First-principles data

Tl₂MnCrF₆ (I4/mmm)
functional: r2SCAN+U
field gradient Vzz (Cr): -4.46 ×10²¹ V/m²
field gradient's asymmetry (Cr): 0.00
quadrupole coupling size (Cr): 16.2 MHz
highest NQR line (Cr): 8.09 MHz

Cs8Sb2Po (Immm)
functional: r2SCAN+rVV10
field gradient Vzz (Sb): -5.38 ×10²¹ V/m²
field gradient's asymmetry (Sb): 0.07
quadrupole coupling size (Sb): 70.7 MHz
highest NQR line (Sb): 21.2 MHz
field gradient Vzz (Po): 18.2 ×10²¹ V/m²
field gradient's asymmetry (Po): 0.13

RhF₃ (Pnma)
functional: r2SCAN
field gradient Vzz (Rh): -2.13 ×10²¹ V/m²
field gradient's asymmetry (Rh): 0.30

C₂H₁₀K₄N₂OPbSe₄ (P1̄)
functional: r2SCAN+rVV10
field gradient Vzz (Pb): -4.63 ×10²¹ V/m²
field gradient's asymmetry (Pb): 0.57
field gradient Vzz (O): -12.5 ×10²¹ V/m²
field gradient's asymmetry (O): 0.87
quadrupole coupling size (O): 7.75 MHz
highest NQR line (O): 2.09 MHz

Au₅Ge₂Bi₂ (C2/m)
functional: r2SCAN
field gradient Vzz (Ge): 8.30 ×10²¹ V/m²
field gradient's asymmetry (Ge): 0.49
quadrupole coupling size (Ge): 39.3 MHz
highest NQR line (Ge): 6.43 MHz
field gradient Vzz (Bi): -16.3 ×10²¹ V/m²
field gradient's asymmetry (Bi): 0.88

MgZr4Cu (P4/mmm)
functional: r2SCAN
field gradient Vzz (Mg): -1.10 ×10²¹ V/m²
field gradient's asymmetry (Mg): 0.00
quadrupole coupling size (Mg): 5.29 MHz
highest NQR line (Mg): 1.59 MHz
field gradient Vzz (Cu): -3.37 ×10²¹ V/m²
field gradient's asymmetry (Cu): 0.00

Tl2Ba4Cu2HgO10 (I4/mmm)
functional: r2SCAN+U
field gradient Vzz (Tl): -90.2 ×10²¹ V/m²
field gradient's asymmetry (Tl): 0.00
field gradient Vzz (Cu): -5.03 ×10²¹ V/m²
field gradient's asymmetry (Cu): 0.00
quadrupole coupling size (Cu): 26.8 MHz
highest NQR line (Cu): 13.4 MHz

Hf₂Mn₃Al (R3̄m)
functional: r2SCAN
field gradient Vzz (Hf): 4.31 ×10²¹ V/m²
field gradient's asymmetry (Hf): 0.94
quadrupole coupling size (Hf): 351 MHz
highest NQR line (Hf): 68.1 MHz
field gradient Vzz (Mn): 3.24 ×10²¹ V/m²
field gradient's asymmetry (Mn): 0.48

LaMg₂Pd₂Sn₂ (R3̄m)
functional: r2SCAN
field gradient Vzz (La): 1.46 ×10²¹ V/m²
field gradient's asymmetry (La): 0.00
quadrupole coupling size (La): 7.25 MHz
highest NQR line (La): 1.55 MHz
field gradient Vzz (Mg): 0.80 ×10²¹ V/m²
field gradient's asymmetry (Mg): 0.00

SrP₂O₆ (C2/c)
functional: r2SCAN
field gradient Vzz (Sr): 3.80 ×10²¹ V/m²
field gradient's asymmetry (Sr): 0.58
quadrupole coupling size (Sr): 28.1 MHz
highest NQR line (Sr): 4.55 MHz
field gradient Vzz (P): -7.53 ×10²¹ V/m²
field gradient's asymmetry (P): 0.52

Ba2Y2CuPtO8 (Pnma)
functional: r2SCAN+U
field gradient Vzz (Cu): -17.4 ×10²¹ V/m²
field gradient's asymmetry (Cu): 0.03
quadrupole coupling size (Cu): 92.8 MHz
highest NQR line (Cu): 46.4 MHz

Ca6CuIn3 (P21/m)
functional: r2SCAN
field gradient Vzz (Cu): 1.79 ×10²¹ V/m²
field gradient's asymmetry (Cu): 0.13
quadrupole coupling size (Cu): 9.51 MHz
highest NQR line (Cu): 4.77 MHz

TaMoS₄ (Cmm2)
functional: r2SCAN+rVV10
field gradient Vzz (Ta): -16.8 ×10²¹ V/m²
field gradient's asymmetry (Ta): 0.00
quadrupole coupling size (Ta): 1287 MHz
highest NQR line (Ta): 276 MHz
field gradient Vzz (Mo): -6.48 ×10²¹ V/m²
field gradient's asymmetry (Mo): 0.04

LaFeNi3Cu (P-6m2)
functional: r2SCAN
field gradient Vzz (La): 6.71 ×10²¹ V/m²
field gradient's asymmetry (La): 0.00
quadrupole coupling size (La): 33.4 MHz
highest NQR line (La): 7.16 MHz
field gradient Vzz (Fe): -8.53 ×10²¹ V/m²
field gradient's asymmetry (Fe): 0.00

Ba₂Au₄InBi₃ (P4̄m2)
functional: r2SCAN+rVV10
field gradient Vzz (Ba): -2.06 ×10²¹ V/m²
field gradient's asymmetry (Ba): 0.35
quadrupole coupling size (Ba): 11.7 MHz
highest NQR line (Ba): 5.99 MHz
field gradient Vzz (In): -7.59 ×10²¹ V/m²
field gradient's asymmetry (In): 0.00

ZrRh₄Zn₂Ga (P4/mmm)
functional: r2SCAN
field gradient Vzz (Ga): 0.27 ×10²¹ V/m²
field gradient's asymmetry (Ga): 0.00
quadrupole coupling size (Ga): 1.11 MHz
highest NQR line (Ga): 0.555 MHz